compound	space group	theory	result
hexagonal GaS	-	r2SCAN	binding energy Eb of the Frohlich hole polaron 33 meV; Fröhlich binding energy for electrons 28 meV
stannite-type ZnCu2SiTe4	-	r2SCAN	binding energy Eb of the Frohlich hole polaron 4 meV; Fröhlich binding energy for electrons 3 meV
Ga8SbAs7	F-43m	r2SCAN	binding energy Eb of the Frohlich hole polaron 4 meV; Fröhlich binding energy for electrons 2 meV
InSiTe3	P-31m	r2SCAN	binding energy Eb of the Frohlich hole polaron 10 meV; Fröhlich binding energy for electrons 8 meV
otavite (CdCO3)	R-3c, no. 167	r2SCAN	binding energy Eb of the Frohlich hole polaron 257 meV; Fröhlich binding energy for electrons 145 meV
clinopyroxene ZnSiO3	-	r2SCAN	binding energy Eb of the Frohlich hole polaron 359 meV; Fröhlich binding energy for electrons 133 meV
K3SbS4	Cmc21, no. 36	r2SCAN	binding energy Eb of the Frohlich hole polaron 95 meV; Fröhlich binding energy for electrons 72 meV
zincblende Ge0.5Si0.5	-	r2SCAN	binding energy Eb of the Frohlich hole polaron 0.0 meV; Fröhlich binding energy for electrons 0.0 meV
SrMg2P2O8	P-3, no. 147	r2SCAN	binding energy Eb of the Frohlich hole polaron 671 meV; Fröhlich binding energy for electrons 173 meV
orthorhombic CdCu2GeS4	-	r2SCAN	binding energy Eb of the Frohlich hole polaron 19 meV; Fröhlich binding energy for electrons 8 meV
TiCa2O4	Pnma, no. 62	r2SCAN	binding energy Eb of the Frohlich hole polaron 372 meV; Fröhlich binding energy for electrons 198 meV
ordered Ge0.5Si0.5O2	I-4, no. 82	r2SCAN	binding energy Eb of the Frohlich hole polaron 633 meV; Fröhlich binding energy for electrons 153 meV
YBiP2O8	I-4m2, no. 119	r2SCAN	binding energy Eb of the Frohlich hole polaron 212 meV; Fröhlich binding energy for electrons 216 meV
BaPF7	P-1, no. 2	r2SCAN	binding energy Eb of the Frohlich hole polaron 774 meV; Fröhlich binding energy for electrons 198 meV
CsErCdTe3	Cmcm	r2SCAN	binding energy Eb of the Frohlich hole polaron 26 meV; Fröhlich binding energy for electrons 28 meV
BaZr(BO3)2	R-3	r2SCAN	binding energy Eb of the Frohlich hole polaron 399 meV; Fröhlich binding energy for electrons 273 meV
ordered Mg0.5Cd0.5Se	P3m1, no. 156	r2SCAN	binding energy Eb of the Frohlich hole polaron 43 meV; Fröhlich binding energy for electrons 18 meV
TaInBa2O6	Fm-3m, no. 225	r2SCAN	binding energy Eb of the Frohlich hole polaron 261 meV; Fröhlich binding energy for electrons 319 meV
Ag2GeS3	Cmc21	r2SCAN	binding energy Eb of the Frohlich hole polaron 27 meV; Fröhlich binding energy for electrons 12 meV
InZn2PN4	Pmn21, no. 31	r2SCAN	binding energy Eb of the Frohlich hole polaron 116 meV; Fröhlich binding energy for electrons 50 meV
ordered AlTeI0.5Br0.5	Cm, no. 8	r2SCAN	binding energy Eb of the Frohlich hole polaron 34 meV; Fröhlich binding energy for electrons 27 meV
TiS3	P21/m, no. 11	r2SCAN	binding energy Eb of the Frohlich hole polaron 18 meV; Fröhlich binding energy for electrons 18 meV
InSe3	P1, no. 1	r2SCAN	binding energy Eb of the Frohlich hole polaron 20 meV; Fröhlich binding energy for electrons 10 meV
Mg6GeO8	Fm-3m, no. 225	r2SCAN	binding energy Eb of the Frohlich hole polaron 461 meV; Fröhlich binding energy for electrons 148 meV
BaTe2	I4/mcm, no. 140	r2SCAN	binding energy Eb of the Frohlich hole polaron 15 meV; Fröhlich binding energy for electrons 16 meV
MgInF5	C2/c	r2SCAN	binding energy Eb of the Frohlich hole polaron 589 meV; Fröhlich binding energy for electrons 207 meV
ordered InAs0.25P0.75	Amm2, no. 38	r2SCAN	binding energy Eb of the Frohlich hole polaron 10 meV; Fröhlich binding energy for electrons 4 meV
B3 BeTe	-	r2SCAN	binding energy Eb of the Frohlich hole polaron 14 meV; Fröhlich binding energy for electrons 14 meV
ordered CdGeAs0.5P1.5	C2, no. 5	r2SCAN	binding energy Eb of the Frohlich hole polaron 5 meV; Fröhlich binding energy for electrons 3 meV
chalcopyrite GaAgSe2	-	r2SCAN	binding energy Eb of the Frohlich hole polaron 14 meV; Fröhlich binding energy for electrons 7 meV
Sr2GeO4	P21/c, no. 14	r2SCAN	Fröhlich binding energy for electrons 125 meV
Mg6TiO8	Fm-3m	r2SCAN	binding energy Eb of the Frohlich hole polaron 555 meV; Fröhlich binding energy for electrons 498 meV